Computed values

Compound  Space group  Case  Theory  Density of states within about 0.4 eV of the Fermi level [states/eV per atom]
covellite CuS  -  nitrogen on the sulfur site (4-fold site), x_N = 5.56%  RPBE  0.331
ReMo<sub>3</sub>S<sub>8</sub>  Pmm2  neutral sulfur-on-molybdenum antisite (site 3 of 3), 24-atom host supercell  rev-vdW-DF2  0.405